We ran RPA@r2SCAN on HfTi3In2Al2 (I4mm) and found that its excess enthalpy over a mechanical mixture of P4/mmm Ti2InAl and P4/mmm Hf2InAl is 1.583 meV atom⁻¹.